Calculations on Y2Au4Zn3Al [#115] with r2SCAN meta-GGA yield a colour parameter L* of 84, a CIELAB a* of -2, a yellowness (b*) of 21 and a C* of 21.

With r2SCAN meta-GGA, we obtain for Ti3TaNb4 [#71] a colour parameter L* of 77, a CIELAB a* of 3, a yellowness (b*) of 2 and a C* of 3.